DFT results

compound & space group & system & method & result \\
\hline
Ag₂YSr & P4/mmm, no. 123 & - & PBEsol & lowest optical phonon at the zone centre (negative if imaginary) 69.65 cm⁻¹; resistivity from phonons at 300 K (in the basal plane) 18.63 μΩ cm; resistivity from phonons at 300 K (along c) 24.11 μΩ cm; electron-phonon coupling constant λ 0.385; electrons' mean free path at 300 K 6.407 nm \\
AlCsS₂ & C2/c, no. 15 & uniaxial strain ε = +0.8% along [010] & r2SCAN & lowest optical phonon at the zone centre (negative if imaginary) 38.31 cm⁻¹; mean electronic relative permittivity 3.243; long-wavelength refractive index (mean over directions) 1.801 \\
YSeI & Pmmn, no. 59 & - & optB88-vdW & lowest optical phonon at the zone centre (negative if imaginary) 40.24 cm⁻¹ \\
TiZrSnS6 & Cm & -0.8% biaxial strain in the (001) plane & MACE-MPA-0+D3(BJ) (machine-learned potential) & lowest optical phonon at the zone centre (negative if imaginary) 49.89 cm⁻¹ \\
InLaC & P4/nmm, no. 129 & - & PBEsol & lowest optical phonon at the zone centre (negative if imaginary) -65.24 cm⁻¹ \\
Cd2Zn3S2Te3 & R3m & +2.4% biaxial strain in the (0001) plane & r2SCAN & lowest optical phonon at the zone centre (negative if imaginary) 25.89 cm⁻¹ \\
VGeP & I4mm, no. 107 & - & HSE06 & lowest optical phonon at the zone centre (negative if imaginary) 188.4 cm⁻¹ \\
GaScLi₂Se₄ & I-4, no. 82 & - & AM05 & lowest optical phonon at the zone centre (negative if imaginary) 62.29 cm⁻¹ \\
YScIn2N4 & C2/m & +2.4% biaxial strain in the (001) plane, other dimensions held & PBEsol & lowest optical phonon at the zone centre (negative if imaginary) 87.84 cm⁻¹; mean electronic relative permittivity 9.440; long-wavelength refractive index (mean over directions) 3.072 \\
VHfC & Fmmm, no. 69 & - & PET-OMat-S (machine-learned potential) & lowest optical phonon at the zone centre (negative if imaginary) 67.22 cm⁻¹ \\
Na₂RbKSe₂ & P4mm, no. 99 & - & PET-OMat-S+D3(BJ) (machine-learned potential) & lowest optical phonon at the zone centre (negative if imaginary) 69.63 cm⁻¹; mean lattice thermal conductivity at 300 K 1.558 W/(m K); lattice thermal conductivity across the c axis at 300 K 1.774 W/(m K); lattice thermal conductivity along the c axis at 300 K 1.126 W/(m K); mean lattice thermal conductivity at 300 K with a single isotope of each element 1.568 W/(m K) \\
InLuN₂ & I4₁/amd, no. 141 & - & PBEsol & lowest optical phonon at the zone centre (negative if imaginary) 117.6 cm⁻¹ \\